Computed values

Formula & Space group & Method & Result \\
\hline
LaNiSnSi & Cmcm & SOGGA & density of states within about 0.2 eV of the Fermi level 0.420 states/eV per atom \\
Al$_{3}$InBr$_{12}$ & C2 & PET-OMat-S+D3(BJ) (machine-learned potential) & shear modulus (Hill average) 9.58 GPa; Young's modulus (Hill average) 24.22 GPa; highest zone-centre vibration of the computed cell 350.2 cm⁻¹; energy of mixing from InBr3 and AlBr3 in the C2/m structure 4.793 meV/atom; Poisson's ratio (Hill average) 0.264 \\